cleavage of SiH3CH3* into SiH2CH3* and H* on the (100) face of Co/Si-terminated CoSi predosed with 2.6 acac per square nanometre, 1.56 nm² cell, acac: acetylacetonate / RPBE//rev-vdW-DF2 (remark: any barrier to entering the layer is left out; the top lies below the separated reactants or products) / E_a,app (from the gas-phase reactant) 0.37 eV
bixbyite In2O3, Rh(In) defect, charge +1, spin 1/2, on the In site with 6 O at a mean 2.18 Å, about Ci symmetry, nucleus: In with 6 O at 2.11 to 2.29 Å, 3.34 Å from the atom with the most spin, mean of 2 alike / HSE06 hybrid DFT / integrated spin magnetization in the atom's Voronoi volume 0.008 electrons / local s-channel spin population (PAW-sphere projection) 0.003 electrons / N_p↑ − N_p↓ in the atom's PAW sphere 0.005 electrons / d-orbital spin population in the atom's PAW sphere 0.002 electrons
SiO2/GaN (polar faces), Si atom (bonded to 3 O at 1.60 to 1.72 Å and 1 N at 1.73 Å; 1.5 Å from the defect's centre; 1.0 Å into the amorphous SiO2 from the interface at the N face (000-1) of GaN) at an O vacancy (charge +2; 1.7 Å into the amorphous SiO2 from the interface at the N face (000-1) of GaN) in a stack / PBEsol ΔSCF on HSE06 geometries (remark: atoms' shifts narrowly missed their lab check; one small model of the interface; atoms move off their sites; the frozen core made Si's shifts 12% too large in test molecules) / Si 2p binding energy shift relative to the average inside the defect-free amorphous SiO2 1.27 eV / initial-state component of the Si 2p binding-energy shift, referenced to the average peak position inside the pristine a-SiO2 1.94 eV / screening contribution to the Si 2p binding-energy shift with respect to the average inside the a-SiO2 without the defect -0.67 eV
β-Si3N4(0001) with a mixed termination of 6.0 NH and 6.0 F per nm², etch step (*N)2SiF2 + CHF3(g) → (*N)SiF3 + *N(CHF2) (CHF3 breaking the Si-N back bond; once the site has reacted with 1 HF; the site also has a dative bond to *NH2), 1.50 nm² cell / r²SCAN+rVV10 (remark: not checked against measurements) / adsorption energy E_ads before reaction (negative = exothermic) -0.32 eV / energy of reaction (infinitely separated reactants to product) 0.15 eV
C on the Si site at the tetragonal MoSi2(110)/Ti(0001) coincidence interface, one solute atom per 0.71 nm², matched at 4:9 surface cells, rotated by 0.1°, Ti strained by 2.8% and 2.5% / RPBE (remark: the same calculation in r2SCAN missed its lab check; an idealized interface, with no sites tried inside the Ti; a lower structure may exist; a lower, rearranged form isn't counted; the conductor would break within itself first) / change in ideal work of separation per segregant atom, Rice-Wang thermodynamic model, segregant on the MoSi2 fracture surface (negative if embrittling) 0.56 eV
uncovered (10-10) surface of hexagonal wurtzite-type ZnO, ordered monolayer of the phosphonic acid C12H11O3P (R-PO(OH)2 → RPO3H* + H*, R = biphenyl-4-yl, H* on a surface anion) / optB88-vdW on rev-vdW-DF2 geometries (remark: not checked against measurements; a small difference, which magnifies errors; at one density or more, protons moved, so the layer isn't quite the equation's product) / incremental reaction energy per added molecule (2.39 → 2.98 nm⁻², negative if exothermic) -4.3 eV / incremental reaction energy per added molecule (2.98 → 3.98 nm⁻², negative if exothermic) -3.4 eV
NH3-assisted Ge-Si hydrolysis step in aqueous etching of SiGe (modeled by the Ge(SiH3)3-SiH3 cluster), 3 further explicit waters, etchant at 1 mol/L, an alternative to the lowest path found, direct path with no adduct / r²SCAN-D4/SMD//B3LYP-D4 (remark: this method missed its lab check; ωB97M-V's barriers for Ge and SiGe are far above those from measured etch rates) / effective activation Gibbs energy at 25 °C (maximum rise above the lowest preceding minimum, reactants included) 177.0 kJ/mol
amorphous Al2O3 surface with OH at an areal density of 7.2 nm⁻², Zr atom (bonded to 4 N, and to O of the surface) of intact adsorbed Zr(NMe2)4, coverage 0.45 per nm² / PBEsol ΔSCF on r²SCAN+rVV10 geometries (remark: its lab check passed, but had no case like this; one small patch, and a learned potential made the glass; the surface is metastable, as it has a lower form; its calibration, in a metal, may not carry over; at best metastable, as a reacted form is lower; less sure for a transition metal in a compound) / Zr 3d5/2 core ionization energy (relative to the vacuum level of the surface with no adsorbate, calibrated using one experimental peak) 185.52 eV
gallium- and lanthanum-codoped wurtzite AlN, with 8.33% and 8.33% of cation sites occupied, respectively, stress-free, one quasi-random Al40Ga4La4N48 cell, uniform polarization reversal through the layered hexagonal structure / r²SCAN+rVV10 (remark: not checked against measurements) / polarization switching barrier 302.2 meV per formula unit / ΔE between final and initial polarization states, E_final − E_initial, with dopants kept on their original sites 4.6 meV per formula unit / ½ΔP on switching, c-axis component 127.8 μC cm⁻²
zinc-blende SiGe, Hg(Si) defect, an ordered alloy, charge -1, spin 1/2, about Cs symmetry, nucleus: Si with 4 Ge at 2.39 to 2.41 Å, 6.15 Å from the atom with the most spin, mean of 2 alike / DD-PBE0 on HSE06 geometries (remark: sensitive to the k-mesh; the isotropic part lacks core polarization) / ²⁹Si isotropic hyperfine coupling constant -11.6 MHz / ²⁹Si dipolar hyperfine coupling T (A∥ = a_iso + 2T) -3.79 MHz
NiSi2 (Fm-3m), Ru migration by the interstitial mechanism / optB86b-vdW on r²SCAN geometries (remark: not checked against measurements) / migration barrier in all three dimensions 3.50 eV / solution energy at the highest saddle point, relative to bulk Ru 3.82 eV
Ir (Fm-3m), cleavage through a sheet of Nb on Ir sites in the (111) plane, 3.91 Nb per nm² or 1 per 4 primitive cells of the plane, neutral cell, cut between atomic planes 2.22 Å apart / r²SCAN+rVV10 on r²SCAN geometries (remark: not checked against measurements) / relaxed W_sep (total for the two surfaces) 6.01 J m⁻²